Task: estimate the LDA result for tetragonal RbCdCl2Br in P4/mmm.
Answer: volume 27.6 Å³ per atom